Calculated properties

| crystal | symmetry | system | functional | result |
|---|---|---|---|---|
| ScAl | Pm-3m | free-standing 1.26 nm diameter [111] nanowire, 38 atoms per repeat, as Al19Sc19 | r2SCAN | share of the bulk's bonds lost in the ideal cut (bonds of up to 3.51 Å) 23 %; share of undercoordinated atoms in the ideal cut 63 % |
| cubic Ta | Im3̄m, cubic | freestanding [110]-oriented nanowire, 1.54 nm in diameter,, 48 atoms/cell | r2SCAN | share of the bulk's bonds lost in the ideal cut (bonds of up to 3.44 Å) 20 %; share of undercoordinated atoms in the ideal cut 58 % |